Computed values

At the r²SCAN level, LaHg3Al (I4mm) (-1% biaxial strain in the (001) plane) (remark: without LO-TO splitting) shows an ω_max(Γ) of 298 1/cm.

At the MACE-MPA-0 (machine-learned potential) level, PdMn7 (Fm-3m) shows a polycrystalline shear modulus in the Voigt-Reuss-Hill approximation of 69.71 GPa, a Young's modulus E in the Hill approximation of 170.6 GPa, an elastic stiffness coefficient c11 of 157.1 GPa, an elastic stiffness coefficient c12 of 75.78 GPa, an elastic stiffness coefficient c44 of 100.1 GPa and a Hill-averaged Poisson ratio of 0.224.

According to HISS, orthorhombic PtSi has a N(E) within ~0.2 eV of EF of 0.169 states/eV per atom.

According to GGA-PBEsol, Sr2SnO2SeS (Cm) (+1% biaxial strain parallel to (100)) (remark: without LO-TO splitting) has an ω_max(Γ) of 575 1/cm.